Crystal; Case; Method; Remark; Result
atomic Cl adsorbed on Ni-terminated δ-Ni₂Si(100) (axes b < a < c) precovered with 5.7 CO per nm²; lateral cell area: 1.05 nm²; rev-vdW-DF2; -; "smallest bond length between Cl of the adsorbate and Si of the surface 2.27 Å; smallest bond length between Cl of the adsorbate and Ni of the surface 2.32 Å"
atomic chlorine adsorbed on the Si-terminated (101̄2) surface of TaSi₂ with 15.7 preadsorbed fluorine atoms per nm²; lateral cell area: 1.53 nm²; rev-vdW-DF2; "the surface itself rearranges; the layer rearranges into a lower form than its reference; the search may have missed a lower arrangement of the layer; may include a further rebuilding of the surface"; smallest bond length between Cl of the adsorbate and Si of the surface 2.10 Å